Calculated properties

When a vacancy of O next to interstitial H in alpha-quartz SiO2 (P3221) (net spin 0 μB at charge +1 and 1 μB at charge 0) is calculated with HISS (remark: one charge is never the lowest (negative U); such values missed their lab check), the vertical photoionization energy (electron release from charge 0) is 6.10 eV and the vertical emission energy if radiative (hole capture at charge 0) is 2.88 eV. When yttrium on the calcium site in cubic CaF2 (net spin 1 μB at charge 0 and 0 μB at charge -1, in a metastable form at charge 0) is calculated with HSE06 (remark: one charge is never the lowest (negative U)), the mass-weighted displacement ΔQ between the charge states (0/-1) is 2.74 amu^½ Å and the largest displacement of an atom between the charge states (0/-1) is 0.37 Å. We ran r²SCAN molecular dynamics on the recoil ejection of F from the surface of rearranged form of fluorinated β-Ga2O3(010), with terminal F and bridging F (kick 25° from the outward normal at a random open azimuth to the F atom, which has 1 F-Ga bond to the surface and is outermost, 1.37 nm² cell at 0 K, one trajectory after a recoil of 6.078 eV) and found that its force pulling the F back (at 8.54 fs) is 4.06 eV/Å, its force pulling the F back (at 17.94 fs) is 2.91 eV/Å, its force pulling the F back (at 35.38 fs) is 1.00 eV/Å and its force pulling the F back (at 58.34 fs) is 0.32 eV/Å. When Mo3Si (Pm-3n) (Cr3Si-type structure, in shear on (011) along [100], other stresses relaxed) is calculated with r2SCAN, the strain energy (at 21% shear strain) is 222.2 meV/atom and the strain energy (at 24.5% shear strain) is 292.0 meV/atom. We ran r²SCAN ΔSCF on an O atom (bonded to 2 Al at 1.72 to 1.74 Å and 1 La at 2.36 Å; bonded to the added La; 2.8 Å into the amorphous Al2O3 from the electrode's outer plane) at La on Ta's site (0.8 Å outside the electrode's outer plane) in a stack of TaN(001)/amorphous Al2O3/TaN(001) with an excess of 4.8 O atoms nm⁻² (remark: atoms' shifts narrowly missed their lab check; one small model of the interface; the stack has a lower, rebuilt form; includes a wider rearrangement of the stack; atoms move off their sites) and found that its core-level O 1s binding-energy shift (relative to the same atom without the defect) is -0.45 eV. When the tetragonal (P42/nmc) phase of HfO2 doped with Sc on 12.5% of cation sites, with 3.12% of the O sites vacant for charge compensation (clamped to the polar phase's (001) plane at 0% biaxial strain, in its own lowest orientation, one quasi-random Hf28Sc4O62 cell) is calculated with r²SCAN+rVV10 (remark: this method missed its lab check; the tetragonal cell is distorted, and is tetragonal only on average), the mean static permittivity (at fixed strain) is 29.2, the static permittivity normal to the film (at fixed strain, with its fourfold axis in the film's plane) is 31.7, the lowest principal static permittivity (at fixed strain) is 19.4, the middle principal static permittivity (at fixed strain) is 31.8 and the highest principal static permittivity (at fixed strain) is 36.6. We ran LAK ΔSCF on r²SCAN geometries on a metal with a share of the trapped electrons at interstitial H (charge -1; with two electrons trapped on metals) in amorphous InZnO_x (In/Zn = 1/1) (remark: not checked against measurements; a learned potential made the glass; most sites may ionize in a larger cell; some sites aren't minima in HSE06; most sites include a lasting rearrangement of the glass; most sites are probably less stable than at charge +1) and found that its scatter (1σ) of the core-level In 3d binding-energy shift (over 38 sites where that is In) is 0.28 eV. When wurtzite Zn0.67Mg0.33O:Al with 4.17% cation-site substitution and 2.08% of cation sites vacant for charge compensation (stress-free, one quasi-random Zn29Mg16Al2O48 cell) is calculated with HSE06 on r²SCAN+rVV10 geometries (remark: this method missed its lab check), the computed band gap (counting any defect levels) is 2.83 eV. When SiH3SiH2SiH2 adsorbed on Ni-precovered (15.6 nm⁻²) Si-terminated NiSi2(111) (1.15 nm² cell) is calculated with r²SCAN+rVV10//rev-vdW-DF2 (remark: the same calculation in rev-vdW-DF2 missed its lab check on clean surfaces; an adsorbate has partly split; an adsorbed state may be short-lived), the formation energy (against SiH4(g) and H2(g)) is -4.33 eV. We ran r²SCAN molecular dynamics on the recoil ejection of O from the surface of initially bare Cu(111), then modified (added O: 9.1 per nm²) (kick along the outward normal to the O atom, which has 3 O-Cu bonds to the surface and is outermost, 0.66 nm² cell at 0 K) (remark: this method missed its lab check on differences between elements' cohesive energies; from the kinematics of one elastic head-on hit from behind, so not a sputtering threshold) and found that its minimum He ion energy to give the threshold recoil is 10.5 eV, its minimum Ne ion energy to give the threshold recoil is 6.83 eV, its minimum Ar ion energy to give the threshold recoil is 8.25 eV, its minimum Kr ion energy to give the threshold recoil is 12.5 eV, its minimum Xe ion energy to give the threshold recoil is 17.4 eV and its minimum electron energy to give the threshold recoil is 47.0 keV. When silver on the indium site in bixbyite In2O3 (#206) (on the In site with 6 O neighbours at a mean 2.18 Å, net spin 1 μB at charge +1 and 0 μB at charge 0, in a metastable form at charge 0) is calculated with DD-r²SCAN (remark: a lower electronic state was found; the host also self-traps holes; such barriers missed their lab check, and real ones can be far lower), the classical capture barrier from the configuration-coordinate curves (hole capture at charge 0) is 0.15 eV and the Marcus capture barrier (hole capture at charge 0) is 0.09 eV. When the aqueous cleavage of the Si-O bond of SiF-O at a corner of the prism Si6O9, on the edge between its two triangles, whose other corners bear H (a cluster model of SiO2) by water (3 further explicit waters, in pure water, an alternative to the lowest path found, associative path) is calculated with r²SCAN-D4/SMD//B3LYP-D4 (remark: this method missed its lab check), the Gibbs energy barrier at 25 °C (largest rise from the reactants or any minimum reached first) is 54.7 kJ/mol. We ran r²SCAN on HSE06 geometries on a complex of an oxygen vacancy defect and gallium on the titanium site in rutile (TiO2) (charge 0, spin 1/2, about C1 symmetry, nucleus: Ti with 6 O at 1.84 to 2.06 Å, 2.82 Å from the atom with the most spin) (remark: hardly checked against measurements for such a metal; the defect's images may have set the spin's place; much of the isotropic part may be the PAW potential's error; the orbital term is left out, and may be large; in a test radical the isotropic part was over 25% off the all-electron value) and found that its isotropic ⁴⁷Ti hyperfine coupling a is 2.07 MHz. When the Mo knock-on in MoS2 (2H polytype, bonded to 6 S, 150-atom cell at 0 K, at r2SCAN+rVV10's lattice, kicked along [0.69 0.31 -1 -0.51], 31° from pointing at a bonded neighbour, on a line that passes 1.2 Å from the S atom 2.1 Å ahead, one trajectory after a recoil of 22.6 eV) is calculated with r²SCAN molecular dynamics, the distance of the struck atom from its site (at 764.12 fs) is 2.41 Å. When a silicon self-interstitial in 4H-SiC (4H polytype, charge +1, spin 1/2, about C1 symmetry, nucleus: C with 4 Si at 1.87 to 1.90 Å, 6.64 Å from the atom with the most spin) is calculated with r²SCAN on HSE06 geometries (remark: this charge is never the stable one; probably depends on the cell's size; sensitive to the k-mesh; rough, as it's sensitive to the k-mesh; in a test radical the isotropic part was over 25% off the all-electron value), the isotropic ¹³C hyperfine coupling a is 29.5 MHz and the axial ¹³C hyperfine coupling b (A∥ = a + 2b) is -0.36 MHz. When a chlorine interstitial in TiAl (#123) (most stable site, Cl next to 1 Al and 4 Ti, host Al displaced off the lattice sites, Cl taken from HCl with release of H2) is calculated with RPBE on rescaled r²SCAN geometries (remark: not checked against measurements; run without spin, though r2SCAN would give the crystal moments), the solution energy (without zero-point energy) is 3.21 eV and the solution energy (with zero-point energy from r2SCAN) is 3.23 eV. When cubic diamond (Fd-3m) with 1.56% substitution of C by Sn (dopant density 2.8×10²¹ cm⁻³) (periodic array of neutral dopants, at the undoped r2SCAN lattice, no spin-orbit coupling) is calculated with r2SCAN (remark: not checked against measurements), the shift on doping of the lowest level into which the conduction band edge splits is -0.094 eV, the spectral weight of the lowest level into which the conduction band edge splits is 47 %, the shift on doping of the second-lowest level into which the conduction band edge splits is 0.036 eV and the spectral weight of the second-lowest level into which the conduction band edge splits is 44 %. When an added boron atom in amorphous TiN (mean over cells, without zero-point energy) is calculated with PBEsol on rescaled r²SCAN geometries (remark: not checked against measurements; the glass itself settled at a site, which makes this unsure; a most stable site has a host atom moved to another place, and a lower one may have been missed; a learned potential made the glass), the solution energy at the most stable site (per atom, from α-rhombohedral B) is -0.33 eV. We ran r²SCAN+rVV10 on Ca/Sn co-substituted AlN in the layered hexagonal phase, kept flat, with cation-site fractions of 4.17% and 4.17%, respectively (stress-free, one quasi-random Al44Ca2Sn2N48 cell) and found that its effective coordination number of Al is 4.6, its mean bond length of Al is 1.952 Å, its effective coordination number of Ca is 5.0, its mean bond length of Ca is 2.212 Å, its effective coordination number of Sn is 4.9 and its mean bond length of Sn is 2.082 Å. We ran r²SCAN+rVV10 on a single Ge adatom on bare CoSi2(111), ending in a Si-Co-Si trilayer (remark: this method missed its lab check on barriers) and found that its hopping diffusion barrier in the easiest direction is 0.627 eV. When an Al vacancy near the interface of pseudomorphic Al0.25Ga0.75N on GaN(0001) (4.2 Å into the Al0.25Ga0.75N from interface 1, the Ga face, (0001), of GaN against Al0.25Ga0.75N, at a site bonded to 4 N, Fermi level at the VBM of GaN, against fcc Al) is calculated with r2SCAN (remark: one site in one model; not checked against measurements), the formation energy (charge 0) is 9.35 eV, the formation energy (charge -1) is 10.34 eV, the formation energy (charge -2) is 11.71 eV and the formation energy (charge -3) is 13.38 eV. When a C atom (in C2H5Zn; bonded to 2 H, C and Zn) of the adsorbed product of the step O-H* + ZnEt2 → O-ZnEt* + C2H6 on chlorinated α-Al2O3(0001), with 5.1 terminal Cl and 5.1 bridging OH per nm² (coverage 0.73 per nm²) is calculated with HSE06 ΔSCF on r²SCAN+rVV10 geometries (remark: not checked against measurements; the product may have lower forms), the core-level C 1s binding-energy shift (relative to C bonded to 2 H, C and Zn in gaseous ZnEt2) is 0.10 eV. When the band of the bend of OH bonded to Al, Ga and In (the lower in wavenumber of 2 such; one mode per cell) at the reacting site after the step O-H* + O-AlMe2* → (O)2AlMe* + CH4 (earlier: AlMe3 monomer binds at O-H and loses Me as CH4) on a-InGaZnO4 with 6.9 surface OH sites per nm² (1.2 nm² cell) is calculated with rev-vdW-DF2 (remark: not checked against measurements; one small patch, and a learned potential made the glass; the product may have lower forms), the infrared intensity (per cell, field normal to the surface) is 1.9 km/mol. We ran rev-vdW-DF2 on (CH3)2NNH2 adsorbed on N(CH3)2-precovered Mo(110) with 4.5 N(CH3)2 per nm² (1.12 nm² cell) (remark: the layer rearranges into a higher form than its reference, and a lower one may exist) and found that its shortest bond from adsorbate N to surface Mo is 2.37 Å, its longest C-N bond length within the adsorbate is 1.46 Å and its N-N bond length within the adsorbate is 1.45 Å. We ran DD-RSH-CAM on vanadium on the tantalum site in ferroelectric LiTaO3 (#161) (remark: this charge state isn't settled) and found that its distance from the V atom to its nearest neighbour, O (charge -1) is 1.73 Å, its displacement of the V atom from the lattice site (charge -1) is 0.07 Å, its distance from the V atom to its nearest neighbour, O (charge -2) is 1.98 Å, its displacement of the V atom from the lattice site (charge -2) is 0.04 Å, its distance from the V atom to its nearest neighbour, O (charge -3) is 2.09 Å and its displacement of the V atom from the lattice site (charge -3) is 0.08 Å. We ran rev-vdW-DF2 on the bond-breaking step CH3OH* → CH2OH* + hydrogen adatom on ruthenium (0001) with a preadsorbed CH3 density of 5.9 nm⁻² (1.02 nm² cell) (remark: this method missed its lab check on clean surfaces' barriers; any barrier to entering the layer is left out) and found that its energy of the transition state relative to the gas-phase reactant is 0.24 eV. We ran HSE06 on r²SCAN geometries on an O atom (bonded to 3 In; 3.57 Å from the defect) at an O vacancy holding one H (charge -1; as H on metal; the missing O was bonded to 3 In and 1 Zn; nearest metals In at 1.6 Å, In at 2.0 Å, Zn at 2.1 Å, In at 2.7 Å and In at 3.4 Å) in amorphous In-Ga-Zn-O (In:Ga:Zn = 5:1:3) (remark: such values missed their lab check; a learned potential made the glass; it may ionize in a larger cell; metals trap two of the electrons, and in HSE06 such forms are almost never as stable as charge +1) and found that its quadrupole coupling C_Q of ¹⁷O is 4.59 MHz. We ran RPBE on vacancy-assisted diffusion of substitutional niobium on tantalum sites in rocksalt TaC (#225) (path: the lowest for long-range travel) (remark: a rival form or path lies close; not checked against measurements) and found that its migration volume (positive if pressure raises the barrier) is 7.9 Å³, its slope of the migration barrier with tensile biaxial strain in the (001) plane (minimum over orientations) is -436 meV/%, its slope of the migration barrier with tensile biaxial strain in the (001) plane (maximum over orientations) is -158 meV/%, its slope of the migration barrier with tensile strain under uniaxial stress along [100] (minimum over orientations) is -185 meV/% and its slope of the migration barrier with tensile strain under uniaxial stress along [100] (maximum over orientations) is 51 meV/%. We ran RPBE on rescaled r²SCAN geometries on cleavage fracture on a (111) plane decorated with Ru_Ir substitutional defects in Ir (#225) (3.91 Ru per nm² or 1 per 4 primitive cells of the plane, neutral cell, cut between atomic planes 2.22 Å apart) (remark: the same calculation in r2SCAN missed its lab check; may be of another magnetic state) and found that its change in the relaxed work of separation per Ru atom (its segregation energy from the crystal to the new surface, negative if it embrittles) is 0.25 eV and its relative change in the relaxed work of separation (from the pure crystal's) is 3.7 %. We ran optB86b-vdW on r²SCAN geometries on Bi migration by the vacancy mechanism in Nb2N (P-31m) (on Nb's site, paired with a vacancy of Nb) (remark: not checked against measurements; activation energies built on it missed their lab check) and found that its migration barrier (within the (001) plane) is 4.17 eV, its upper bound on the migration barrier (in all three dimensions) is 4.55 eV and its top of the highest hop in which the guest moves (above the lowest guest-vacancy pair) is 4.17 eV. When polar orthorhombic (Pca21) ZrO2 with C on 3.12% of the anion sites and compensating vacancies on 3.12% of the O sites (stress-free, Zr32C2O60 cell) is calculated with r2SCAN, the mean static permittivity (at fixed strain) is 27.5, the static permittivity along the long axis a (at fixed strain) is 22.8, the static permittivity along b (at fixed strain) is 28.8 and the static permittivity along the polar axis c (at fixed strain) is 31.1. When gaseous SiBrI2 (name: bromodiiodosilyl radical) is calculated with binary-encounter-Bethe (BEB) theory on G0W0 levels//ωB97X-D3(BJ) (remark: not checked against measurements), the electron-impact ionization rate coefficient (Maxwellian electrons, kT = 2 eV) is 9.5e-16 m³/s, the electron-impact ionization rate coefficient (Maxwellian electrons, kT = 3 eV) is 6.9e-15 m³/s, the electron-impact ionization rate coefficient (Maxwellian electrons, kT = 5 eV) is 3.8e-14 m³/s and the electron-impact ionization rate coefficient (Maxwellian electrons, kT = 10 eV) is 1.7e-13 m³/s.